Simulation summary

When YErV2O8 (space group I-4) (+1.5% biaxial strain in the (001) plane) is calculated with DFT (PBEsol), the net magnetic moment is 0.2 μB/atom. When tetragonal CrBaSb2 (space group #139) (under 4 GPa) is calculated with DFT (PBE), the net magnetic moment is 0.0 μB/atom. When Cr3CN2 (space group P-3m1) is calculated with DFT (PBEsol), the net magnetic moment is 0.8 μB/atom. We ran DFT (PBEsol) on Mn2GaAl2Ge (space group P4mm) and found that its net magnetic moment is 0.6 μB/atom. When monoclinic Cr2F5 (space group #15) is calculated with LDA+U, the net magnetic moment is 1.0 μB/atom. We ran LDA+U on monoclinic TaFeO2Se2 (space group #10) and found that its net magnetic moment is 0.0 μB/atom. We ran DFT (PBEsol) on trigonal VZrHfTe6 (space group #156) and found that its net magnetic moment is 0.1 μB/atom. When trigonal CrAuSe2 (space group #164) is calculated with r²SCAN+rVV10, the net magnetic moment is 0.8 μB/atom. In experiments on Ni (Fm-3m), the saturation moment per atom is 0.62 μB (0 K). We ran DFT (PBE) on Ni and found that its net magnetic moment is 0.6 μB/atom. When hexagonal ordered W0.5Mo0.5Co3 (space group #187) is calculated with DFT (PBEsol), the net magnetic moment is 0.2 μB/atom. We ran DFT (PBEsol) on TiNiAl2 (space group I4/mmm) (+4.5% uniaxial strain along [001]) and found that its net magnetic moment is 0.0 μB/atom. We ran DFT (PBEsol) on hexagonal RuPdSi (space group #189) (in the PdNiSi lattice) and found that its net magnetic moment is 0.0 μB/atom. We ran DFT (PBE) on monoclinic Cu4Mn5As4 (space group #12) and found that its net magnetic moment is 0.0 μB/atom. We ran PBE+D3(BJ) on YMoSe3 (space group P3m1) (+2.4% biaxial strain in the (0001) plane) and found that its net magnetic moment is 0.4 μB/atom. When Fe2PBr (space group R-3m) (at 6 GPa) is calculated with DFT (PBEsol), the net magnetic moment is 0.5 μB/atom. We ran DFT (LDA) on VSnS4 (space group P-3m1) and found that its net magnetic moment is 0.2 μB/atom. When orthorhombic FeCaB3O7 (space group #67) is calculated with DFT (r2SCAN), the net magnetic moment is 0.0 μB/atom. We ran LAK on cubic W2MnSi (space group #225) (remark: not the ground state) and found that its net magnetic moment is 0.2 μB/atom. We ran DFT (PBE) on cubic Ni3Mo3B (space group #227) and found that its net magnetic moment is 0.0 μB/atom. We ran DFT (PBE) on trigonal VTi2Se3Te3 (space group #156) and found that its net magnetic moment is 0.1 μB/atom. When a freestanding sheet of CoO2 (uniaxial strain of +3.2% in the sheet plane, transverse to the shortest primitive vector) is calculated with DFT (r2SCAN), the net magnetic moment is 0.3 μB/atom. When orthorhombic WNb2Cr3N6 (space group #65) is calculated with DFT (PBEsol), the net magnetic moment is 0.6 μB/atom. When tetragonal Ru2CeSi2 (space group #139) (uniaxial strain ∥ [100]: -3%) is calculated with DFT (PBE), the net magnetic moment is 0.1 μB/atom. We ran AM05 on tetragonal ZnPd2Ni (space group #123) (remark: doubtful) and found that its net magnetic moment is 0.1 μB/atom. We ran DFT (PBEsol) on trigonal Ce2NAs (space group #156) (in the Y2NAs lattice) and found that its net magnetic moment is 0.5 μB/atom. When BaCo2AsPO8 (space group R3) (-2% biaxial strain in the (0001) plane) is calculated with DFT (LDA), the net magnetic moment is 0.5 μB/atom. We ran DFT (r2SCAN) on orthorhombic Co3KF10 (space group #28) and found that its net magnetic moment is 0.0 μB/atom. When rhombohedral MnCsCl3 (space group #160) is calculated with DFT (r2SCAN), the net magnetic moment is 0.3 μB/atom. When tetragonal Mn2BaSb2 (space group #139) (+2.4% strain along [110], no Poisson relaxation) is calculated with DFT (PBEsol) (remark: not the ground state), the net magnetic moment is 1.4 μB/atom. We ran DFT (PBE) on monoclinic MnCuO2 (space group #12) (strained +5.4% in shear between [001] and [010]) (remark: not the ground state) and found that its net magnetic moment is 1.0 μB/atom. When AuInMn3O8 (space group Cm) is calculated with DFT (PBEsol), the net magnetic moment is 0.7 μB/atom. When tetragonal Cu4PtPdCo2 (space group #99) (under 15 GPa) is calculated with WC, the net magnetic moment is 0.5 μB/atom.